{"formula": "Rh", "sg": "Fm-3m", "case": "randomly distributed substitutional In on Rh sites, N_defects/N_sites = 12.0/100", "xc": "r²SCAN on PBEsol geometries", "density of states at the Fermi level [states/(eV atom)]": 1.2}
{"formula": "monoclinic ZrO2", "sg": "P21/c", "case": "Zn on Zr's site, net spin 0 μB at charge 0 and 1 μB at charge -1", "xc": "HSE06", "remark": "one charge is never the lowest (negative U); one vibration describes it poorly; such values missed their lab check", "effective phonon energy (charge 0, along the 0/-1 configuration coordinate) [meV]": 86, "effective phonon energy (charge -1, along the 0/-1 configuration coordinate) [meV]": 28}
{"formula": "SiH2CH3 adsorbed on the mixed nickel/silicon-terminated (111) face of NiSi already covered with 5.2 CH3 species per square nanometer", "case": "supercell area of 1.16 nm²", "xc": "rev-vdW-DF2", "remark": "this method missed its lab check on clean surfaces", "formation energy (against CH4(g), SiH4(g) and H2(g)) [eV]": -0.15, "change in adsorption energy from the clean surface (positive if weaker) [eV]": 0.58}
{"formula": "bare tetragonal SrTiO3(001), SrO-ended", "case": "ordered monolayer of the alcohol C10H5F17O (R-OH → RO* + H*, R = 1H,1H,2H,2H-perfluorodecyl, H* on a surface anion), molecular coverage 2.2 nm⁻², 2 per periodic cell", "xc": "r²SCAN+rVV10 on rev-vdW-DF2 geometries", "remark": "not checked against measurements", "reaction energy per molecule (from the uncoated surface and the gas, negative if favourable) [eV]": -2.45}
{"formula": "RhSi", "sg": "Pnma", "case": "Hf migration by the vacancy mechanism, on Rh's site, paired with a vacancy of Rh, axes b < a < c", "xc": "r2SCAN", "remark": "not checked against measurements; an upper bound; activation energies built on it missed their lab check", "migration barrier (along [010]) [eV]": 2.94, "upper bound on the migration barrier (within the (001) plane) [eV]": 3.13, "upper bound on the migration barrier (in all three dimensions) [eV]": 3.67, "top of the highest hop in which the guest moves (above the lowest guest-vacancy pair) [eV]": 1.88}
{"formula": "Ti2N", "sg": "P42/mnm", "case": "Ga substituting for N, chemical-potential range limited by precipitation of the pure elements or by vacancies forming spontaneously, without other compounds as competing phases", "xc": "RPBE on r²SCAN geometries", "remark": "not checked against measurements", "solution energy (Ti-rich, Ga from bulk Ga) [eV]": 2.50, "solution energy (N-rich, Ga from bulk Ga) [eV]": 6.05}
{"formula": "RuSi", "sg": "Pm-3m", "case": "vacancy-mediated Cd diffusion, on the Ru sublattice, in a pair with one Ru vacancy", "xc": "PBEsol on r²SCAN geometries", "remark": "not checked against measurements; activation energies built on it missed their lab check", "migration barrier (in all three dimensions) [eV]": 3.63, "top of the highest hop in which the guest moves (above the lowest guest-vacancy pair) [eV]": 3.76}
{"formula": "interstitial O in amorphous InGaZnO4 of low density (5.53 g/cm³)", "case": "at a site where it rests at charge 0 as a peroxide ion, with O bonded to Ga at 1.87 Å, Zn at 1.95 Å, and O bonded to Zn at 1.96 Å, Zn at 2.19 Å", "xc": "DD-PBE0", "remark": "a learned potential made the glass; not checked against measurements, and a related check on crystals missed; a single hole may be bound too weakly; one site in one model", "transition level below conduction band (-1/-2) [eV]": 2.15, "transition level above valence band (-1/-2) [eV]": 1.58}
{"formula": "WC", "sg": "P-6m2", "case": "Y substituting for W, chemical-potential range limited by precipitation of the pure elements or by vacancies forming spontaneously, without other compounds as competing phases", "xc": "PBEsol on r²SCAN geometries", "remark": "not checked against measurements; may not be converged with the cell's size", "solution energy (W-rich, Y from bulk Y) [eV]": 3.98, "solution energy (C-rich, Y from bulk Y) [eV]": 3.49}
{"formula": "AlN(10-10), with one NH2 on each top Al and one H on each top N", "case": "band of the symmetric N-H stretch of hydrogen-bonded NH2 bonded to Al and Hf (one mode per cell) at the reacting site after the step N-H* + N-Hf(NH2)3* → (N)2Hf(NH2)2* + NH3 (earlier: HfCl4 binds at N-H and loses Cl as HCl, then NH3 replaces the grafted group's Cl with NH2, releasing HCl (three times)), 0.9 nm² cell", "xc": "PBEsol", "remark": "the product may have lower forms", "mean length of the stretching bonds [Å]": 1.038}
{"formula": "Ti", "sg": "P63/mmc", "case": "vacancy-mediated Fe diffusion, on the Ti sublattice, in a pair with one Ti vacancy", "xc": "PBEsol on r²SCAN geometries", "remark": "not checked against measurements", "solute-vacancy binding energy (positive if they attract) [eV]": 0.07}
{"formula": "a shorted capacitor of wurtzite Al0.67Sc0.33N (0001) on Mo(110) and under Al(111)", "case": "8 cation planes thick, ordered alloy with zigzag chains of the rarer cation, bcc Mo and fcc Al strained to fit the film, abrupt single-domain model, polarized away from the top interface", "xc": "RPBE on r²SCAN+rVV10 geometries", "remark": "the same calculation in HSE06 missed its lab check; an electrode reconstructed", "electron barrier (interface that the polarization points away from) [eV]": 0.89, "electron barrier (interface that the polarization points toward) [eV]": 1.30, "hole barrier (interface that the polarization points away from) [eV]": 2.18, "hole barrier (interface that the polarization points toward) [eV]": 1.76}
{"formula": "3C-SiC", "case": "Au substituting for Si, total magnetic moment 3 μB for q = 0 and 2 μB for q = -1", "xc": "DD-r²SCAN", "remark": "the spin is unsure", "transition level above valence band (0/-1) [eV]": 1.84, "transition level below conduction band (0/-1) [eV]": 0.77}
{"formula": "an In dangling bond (backed by two As and one O) near the interface of Al2O3 on In-terminated InAs(001)", "case": "0.7 Å into the InAs from interface 2, the lower cation-terminated (001) face of InAs against Al2O3, total charge 0, reaction: In• + NH3 → In-NH2 + H", "xc": "RPBE + transition-state theory with a kT/h prefactor", "remark": "one path at one site in one model; the released atom ends up bonded, not free; more than one step, with one saddle converged; a carrier stays in the bands, so the reacting atoms have another charge; not checked against measurements", "log10 of the zero-point-corrected forward rate per second (at 125 °C)": -13.9, "log10 of the zero-point-corrected forward rate per second (at 400 °C)": -2.7, "log10 of the zero-point-corrected reverse rate per second (at 125 °C)": 0.9, "log10 of the zero-point-corrected reverse rate per second (at 400 °C)": 6.0}
{"formula": "diamond cubic Si", "case": "Si vacancy next to Te at a substitutional site, charge 0, spin 1, about C3v symmetry, nucleus: Si with 4 Si at 2.35 to 2.37 Å, 2.37 Å from the atom with the most spin, mean of 6 alike", "xc": "DD-PBE0 on HSE06 geometries", "remark": "the ground state is unsure", "net spin on the atom (in its Voronoi cell) [electrons]": 0.046}
{"formula": "bare Mo(110)", "case": "band of the wag of NH2 bonded to two Mo (one mode per cell) at the reacting site before the step NH2* → NH* + H* (earlier: NH2 is adsorbed alone), 1.1 nm² cell", "xc": "PBEsol", "remark": "not checked against measurements", "infrared intensity (per cell, field normal to the surface) [km/mol]": 0.0}